{"compound": "Pb6Ge4Se4TeS5", "space_group": "Pm", "method": "r²SCAN", "mean distance from the Ge site to its 6 nearest neighbours [Å]": 2.935}
{"compound": "Sc₈Ge₂N₂Se₃S", "space_group": "C2/m", "method": "r²SCAN", "mean distance from the Ge site to its 6 nearest neighbours [Å]": 2.590}
{"compound": "Ge₂TeSe₆", "space_group": "C2/m", "method": "r2SCAN+rVV10", "mean distance from the Ge site to its 6 nearest neighbours [Å]": 2.580}
{"compound": "ordered Ge₂Se₂.₅S₀.₅", "space_group": "C2/m", "method": "GGA-PBEsol", "mean distance from the Ge site to its 6 nearest neighbours [Å]": 2.617}